Within ωB97M-V//ωB97X-D3(BJ), the gas-phase dissociation NbF5(NHMe2) → NbF4(NHMe2) + F (remark: not checked against measurements) is found to have a D_0 of 5.37 eV.

Al_C in 4H-silicon carbide [P6_3mc] (at a hexagonal (h) C lattice site, total spin moment 2 μB in the +1 charge state and 1 μB in the 0 charge state) was studied in DD-r2SCAN (remark: the same atoms are lower as another defect; the spin is unsure; such barriers missed their lab check, and real ones can be far lower), where its non-radiative electron-capture barrier by Marcus theory, starting from charge state +1 equals 1.73 eV and its Marcus-theory energy barrier to hole capture, initial charge 0 equals 0.77 eV.

Within r2SCAN, the (O_N + Y_Al) complex in aluminum nitride (AlN) (defect charge of +1) is found to have a Bader partial charge q on one aluminum atom lying 3.4 Å from the defect center of 2.40 e, a ⟨q_Bader⟩ over 2 N atoms at 3.5 Å from the defect centre of -2.40 e, a ⟨q_Bader⟩ over 2 N atoms at 3.8 Å from the defect centre of -2.39 e and a Bader partial charge q on one aluminum atom lying 4.7 Å from the defect center of 2.40 e.

Within r2SCAN+rVV10 on rev-vdW-DF2 geometries, an ordered monolayer of the carboxylic acid C12H22O2 (R-COOH → RCOO* + ½ H2, R = undec-10-enyl) on pristine Ag(111) (2-molecule cell, 3.97 molecules/nm²) (remark: not checked against measurements) is found to have a reaction energy per molecule relative to the uncoated surface and gas-phase molecules (negative = favorable) of -1.29 eV and a Φ_bare of 4.55 eV.

Within HSE06 ΔSCF on r2SCAN+rVV10 geometries, a C atom (bonded to H and 2 O, and to O of the surface) of intact adsorbed HCOOH on hydroxylated wurtzite ZnO(0001), with 5.6 bridging OH per nm² (coverage 0.92 per nm²) (remark: not checked against measurements; the slab has an unscreened polarization field; at best metastable, as a reacted form is lower; a bond of the surface opens) is found to have a shift in carbon 1s binding energy from that of carbon bonded to H and 2 O in HCOOH vapour of -3.40 eV.

The ligand transfer F* + SiCl4 → Cl* + SiFCl3, which hands Cl to a top Ga atom (originally bonded to 3 F and 2 O) on fluorinated β-Ga2O3(010) with 11.6 F/nm² (cell area 1.37 nm²) was studied in HSE06-D3(BJ)//r2SCAN+rVV10 (remark: not checked against measurements; the surface is metastable, as it has a lower form), where its ΔE_min of the bound states found relative to the separated reactants equals -1.68 eV.

Within rev-vdW-DF2, the reaction 2 Ni(EtCp)2(g) + 3 [Al(CH3)2Cl]2(g) + 5/2 H2(g) → Ni2Al3(s) + 3 Al(CH3)Cl2(g) + 4 cyclo[C(CHCH3)CHCHCHCH](g) + 9 CH4(g) (remark: this method missed its lab check, putting depositions too far uphill) is found to have a reaction energy without zero-point or thermal corrections of -1.88 eV, a reaction free energy at 200 °C with each gas at 1 bar of -7.31 eV, a reaction free energy at 300 °C with each gas at 1 bar of -8.42 eV and a reaction free energy at 400 °C with each gas at 1 bar of -9.51 eV.

a single Fe adatom on Pt(100) was studied in r2SCAN+rVV10, where its place-exchange energy with a surface atom equals 0.354 eV.

The (Mg_Sc + Mg_Sc) complex in cubic scandium(III) oxide (charge 0, on the Sc site with 6 O at 2.08 to 2.16 Å and the Sc site with 6 O at 2.12 Å, atom: O with 1 O at 1.53 Å, 2 Mg at 2.04 to 2.34 Å and 1 Sc at 2.29 Å, 2.0 Å from the defect) was studied in r2SCAN ΔSCF (remark: such values missed their lab check), where its initial-state O 1s binding-energy shift with respect to the pristine crystal equals 2.13 eV.

As_Se in zinc(II) selenide (ZnSe) (charge -1, atom: Se with 4 Zn at 2.43 to 2.49 Å, 4.0 Å from the defect) was studied in r2SCAN, where its net Bader charge on Se in the ground state equals -0.80 e and its defect-induced change in the Bader charge on selenium equals 0.00 e.

Within r2SCAN, an O atom (bonded to 2 In, 1 Ga and 1 Zn; to 1 In, 1 Ga and 1 Zn without the defect; 3.62 Å from the defect) at interstitial H (charge -1; as a hydroxyl; nearest metals In at 2.6 Å, In at 2.6 Å, In at 2.6 Å, Ga at 2.7 Å and Zn at 2.9 Å) in amorphous In-Ga-Zn oxide (In:Ga:Zn = 5:1:6) (remark: such values missed their lab check; a learned potential made the glass; it may ionize in a larger cell; metals trap two of the electrons, and in HSE06 such forms are almost never as stable as charge +1; includes a lasting rearrangement of the glass) is found to have a ¹⁷O quadrupole coupling C_Q (eQV_zz/h) of 1.42 MHz and an electric field gradient asymmetry parameter of 0.56.

A vacancy of O next to a vacancy of O in ZrSiO4 [I41/amd] (charge +1, spin 1/2, about C2v symmetry, nucleus: Zr with 7 O at 2.05 to 2.25 Å, 3.7 Å from the atom with the most spin, mean of 2 alike) was studied in DD-PBE0 on HSE06 geometries (remark: hardly checked against measurements for such a metal; the orbital term is left out, and may be large; the isotropic part lacks core polarization), where its ⁹¹Zr dipolar hyperfine term T (A∥ = a_iso + 2T) equals -5.34 MHz.

GaAlAs2:Zn (P-4m2, [Zn] = 3.4×10²⁰ cm⁻³, 3.12% of Al sites) (ordered-alloy model without spin-orbit coupling, periodic arrangement of neutral dopant atoms, undoped bulk r2SCAN cell dimensions) was studied in r2SCAN (remark: not checked against measurements), where its E_VBM − EF equals 0.118 eV and its energy difference between the conduction band edge and the Fermi level (Ec − EF) equals 1.522 eV.

A surface Mg atom (bonded to 5 O, and to F of the adsorbate; 0.3 Å above the adsorbate-free surface's top heavy atom) beside reacted XeF2 (split into Xe (with no bond to the surface) and 2 × F (on Mg)) on clean MgO(100) (at a coverage of 0.71/nm²) was studied in r2SCAN on r2SCAN+rVV10 geometries (remark: other products may be lower), where its Mg Bader charge (ground state) equals 1.69 e and its final-state Bader charge of Mg, including the core-hole charge equals 2.28 e.

The etch step (*N)2(*NH)TiF + HF(g) + H2O(g) → (*N)2TiF2···*NH2 + H2O(g) (HF adding across the Ti-N back bond (to *NH), with H2O as the proton's relay; Ti in place of the reacting Si atom) on β-Si3N4(0001) with surface group densities of 6.0 nm⁻² for NH2 and 6.0 nm⁻² for NH (in-plane cell area of 1.50 nm²) was studied in rev-vdW-DF2//r2SCAN+rVV10 (remark: r2SCAN+rVV10 missed its lab check on barriers; a lower path may exist), where its activation energy from the adsorbed state equals 1.00 eV and its reverse barrier from an intermediate equals 0.77 eV.

Within ωB97M-V/SMD//B3LYP-D4, the intermediate in the aqueous oxidation of the Si-C bond of Si(OH)F2-CH3 (a cluster model of a low-k organosilicate) by peracetic acid (3 further explicit waters, etchant at 1 mol/L, multistep oxidation; at this point: adduct) is found to have a Si-C Wiberg bond order (bond to the leaving group) of 0.75, an IAO atomic charge at the Si centre of 1.81 e and a leaving C atom charge (IAO) of -0.92 e.

layered hexagonal GaN co-doped with 8.33 cat% Zn and 8.33 cat% Zr, held flat (in-plane lattice fixed to that of wurtzite (0001) at +2% biaxial strain, one Ga40Zn4Zr4N48 special quasirandom structure) was studied in r2SCAN (remark: not checked against measurements), where its unit-cell parameter a equals 3.295 Å and its c-axis length equals 4.887 Å.

Within PBEsol, Cl diffusion along the Σ17 (410)[001] symmetric tilt grain boundary in fcc Cu (remark: the same calculation in r2SCAN missed its lab check) is found to have an energy penalty for substitutional occupancy by Cl relative to its most stable state there of 0.22 eV, an energy of the Cl_Cu–V_Cu pair relative to the most stable Cl state there of 0.00 eV and a relative energy of the Cl interstitial or interstitialcy, referenced to the most stable Cl state there of 0.40 eV.

Within rev-vdW-DF2, an ordered monolayer of the phosphonic acid C4H11O3P (R-PO(OH)2 → RPO3H* + ½ H2, R = butyl) on bare RuAl(110) (3.19 molecules per nm², 2 per cell) (remark: this kind of calculation missed its lab check; r2SCAN+rVV10's magnetism here may be an artefact; such tilts were far too large) is found to have an average tilt of the tails away from the perpendicular to the surface of 70 °.

the third intermediate in the aqueous oxidation of the In-As bond of In(OH)2(H2O)-AsH2 (a cluster model of InAs) by H2O2 (no further explicit waters, etchant at 1 mol/L, multistep oxidation; at this point: with the bond whole and a new group other than water on the metal after the oxidant has split) was studied in ωB97M-V/SMD//B3LYP-D4, where its In-As Wiberg bond order (bond to the leaving group) equals 0.42, its IAO atomic charge at the In centre equals 1.49 e and its leaving As atom charge (IAO) equals 0.71 e.

Within ωB97M-V/SMD//B3LYP-D4, the first intermediate in the aqueous cleavage of the Si-C bond of SiF3-CH2Cl (a cluster model of a low-k film, as made or after a plasma) by water (3 further explicit waters, in pure water, associative path; at this point: adduct) is found to have a Si-C Wiberg bond order (bond to the leaving group) of 0.72, an IAO atomic charge at the Si centre of 1.94 e, a leaving C atom charge (IAO) of -0.70 e and a Si–O Wiberg index for the newly created bond of 0.57.

Within LAK on r2SCAN geometries, an O atom (neighbours Ga at 1.87 Å (which has 4 O), Ga at 1.87 Å (4 O), Ga at 2.27 Å (5 O); 2.55 Å from the defect) at an O vacancy holding one H (charge 0; as H on metal; the missing O was bonded to 3 Ga; nearest metals Ga at 2.1 Å, Ga at 2.3 Å, Ga at 2.5 Å, Ga at 3.2 Å and In at 3.4 Å) in amorphous In-Ga mixed oxide with a molar In-to-Ga ratio of 1:5 (remark: a learned potential made the glass; this form is never the stable one in HSE06) is found to have a s contribution to the local spin moment in the PAW sphere of 0.009 electrons and a np↑ − np↓ within the atomic PAW sphere of 0.065 electrons.

An O atom (neighbours Ga at 1.84 Å (which has 4 O), Zn at 2.00 Å (4 O), In at 2.25 Å (6 O)) in amorphous 3:1:2 indium-gallium-zinc oxide (pristine, quenched model 5, 1 eV broadening, energies calibrated against the measured ZnO peak) was studied in r2SCAN with a full core hole (remark: not checked against measurements; a learned potential made the glass), where its peak absorption cross section at the oxygen K edge (1st peak out of 2) equals 1.27 Mb and its X-ray absorption cross-section σ at the 2nd of 2 O K-edge peaks equals 0.47 Mb.

Within rev-vdW-DF2, a bilayer of GaSe-type GaInS2 (S-In-Ga-S from the bottom) on PtSe2 sliding from AbC AbbA to AbC BccB stacking (stacking written from the bottom layer up, anion sites capitalized, lattice mismatch fully accommodated by strain) (remark: not checked against measurements; sensitive to the choice of valence shells) is found to have an interlayer binding energy (in AbC AbbA stacking) of 17.74 meV/Å², an interlayer sliding barrier for sliding away from AbC AbbA stacking of 20.42 meV per unit cell, an activation energy for interlayer sliding per unit area from AbC AbbA stacking of 1.701 meV/Å^2, a sliding energy barrier per cell from AbC BccB stacking of 14.18 meV per unit cell and a peak interlayer shear stress (out of AbC AbbA stacking) of 409 MPa.

Within r2SCAN, a Ga atom (bonded to 4 O; 3.82 Å from the defect) at an O vacancy with one H 2.3 Å away (charge -1; as H on metal; the missing O was bonded to 3 In; the metals nearest to the vacant site are In at 1.5 Å, In at 1.9 Å, In at 2.3 Å, In at 3.1 Å and In at 3.5 Å) in amorphous 10:1:1 indium-gallium-zinc oxide (remark: such values missed their lab check; a learned potential made the glass; it may ionize in a larger cell; metals trap two of the electrons, and in HSE06 such forms are almost never as stable as charge +1) is found to have a ⁷¹Ga QCC (C_Q) of 13.6 MHz and an electric field gradient asymmetry parameter of 0.83.

Nb on Zr's site next to a vacancy of Zr in monoclinic ZrO2 [P21/c] (charge -3) was studied in r2SCAN, where its Bader partial charge q on one oxygen atom lying 1.3 Å from the defect center equals -1.10 e, its Bader partial charge q on one oxygen atom lying 1.4 Å from the defect center equals -1.11 e, its Bader partial charge q on one oxygen atom lying 2.5 Å from the defect center equals -1.26 e, its Bader partial charge q on one oxygen atom lying 2.6 Å from the defect center equals -1.19 e, its Bader charge of one O atom 2.8 Å from the defect center (lower value of the 2 types at that distance) equals -1.36 e and its Bader charge on a single O atom at 2.8 Å from the defect centre, the higher of 2 distinct values there equals -1.28 e.

peracetic acid (PAA) oxidation of the Si–Si bond of the Si model cluster SiF3–SiH2SiH3 in aqueous solution (stepwise oxidative pathway, 1 M etchant, 3 added explicit waters) was studied in ωB97M-V/SMD//B3LYP-D4 (remark: this method missed its lab check), where its activation free energy at 25 °C (largest rise from the reactants or any earlier minimum) equals 47.3 kJ mol⁻¹, its lg(k/s⁻¹) per bond from Eyring theory at 25 °C and c(etchant) = 1 mol/L equals 4.5 and its log_10 of the second-order transition-state theory rate constant per bond in M⁻¹ s⁻¹ (25 °C, dilute limit) equals 4.5.

The reaction Ag(C2H5)* → Ag vacancy + Ag(C2H5)(g) at a top Ag atom (originally bonded to 4 Cl) on AgCl(100) surface (cell area 1.81 nm²) was studied in ωB97M-V//r2SCAN+rVV10 (remark: not checked against measurements; a state may be metastable; the whole slab distorted, so it may not be the real surface), where its energy to desorb the etch product equals 2.39 eV.

Within ωB97M-V/C-PCM//B3LYP-D4, the aqueous reaction SiH(CH3)3 + H2O → Si(OH)(CH3)3 + H2 (undissociated molecules at 1 mol/L in pure water, no explicit solvent) (remark: checked against only a few measurements) is found to have a ΔG_rxn at 25 °C of -85.0 kJ mol⁻¹.

Cd_Ga in gallium(III) phosphide (GaP) (charge -1, atom: P with 3 Ga at 2.32 Å and 1 Cd at 2.49 Å, 2.5 Å from the defect) was studied in r2SCAN ΔSCF (remark: such values missed their lab check, which had only other elements; one k-point can split like atoms by about 0.3 eV), where its P 2p core-level shift (CLS) referenced to the ideal bulk crystal equals -0.71 eV, its initial-state P 2p binding-energy shift with respect to the pristine crystal equals -0.73 eV and its final-state contribution to the P 2p core-level shift relative to the perfect crystal equals 0.02 eV.

Within r2SCAN+rVV10, one N2 molecule on free-standing monolayer 1H-MoS2 with two S vacancies, one in each face at the closest possible separation (at the maximum of the minimum-energy path through the sheet) (remark: the gas bonds to the opening on its way, and may stay there; the molecule can also react with the sheet) is found to have a calculated Γ-point band gap (79-atom sheet supercell) of 0.61 eV.

Within BEEF-vdW on rescaled rev-vdW-DF2 geometries, Zn in place of one Ti atom 2.2 Å below the Ti(0001) surface (remark: the same calculation in rev-vdW-DF2 missed its lab check on pure metals; magnetic, but relaxed without spin) is found to have a substitution energy E_sub (Zn on the Ti site, elemental solid reference states) of -0.16 eV and a segregation energy E_seg with respect to the same type of site at a depth of 4.5 Å (negative if this site is favoured) of 0.18 eV.